Computed values

Crystal, Symmetry, Functional, Remark, Formation energy referenced to the R3̄ phases of CaB₂SnO₆ and CaGa₂SnO₆ [meV/atom]
CaGaBSnO6, R3, DFT (PBEsol), doubtful: the cell and its end members may not have kept one structure, 129.2